DFT results

## GeSi$_{2}$ (P2$_{1}$/m, monoclinic)
HSE06 results
calculated largest eigenvalue gap in the neighborhood of the Fermi level: 1.012 eV
calculated ε(lowest unoccupied) − ε(highest occupied): 1.012 eV

## Sn$_{2}$HfMg (R$\bar{3}$m, rhombohedral), (10$\bar{1}$0) surface, 8.6 Å film
HSE12 results
calculated band gap E$_{g}$: 0.00 eV